compound	space group	functional	result
CaTi(BO3)2	R-3	HSE06, on r²SCAN's cells	rate of change of the HSE06 band gap with pressure 24.3 meV per GPa; derivative of the HSE06 energy gap with respect to ln V -2.99 eV
BaVN2	Cmce	HSE06, on r²SCAN's cells	rate of change of the HSE06 band gap with pressure -3.6 meV per GPa; band-gap deformation potential ∂Eg/∂ln V calculated with HSE06 0.34 eV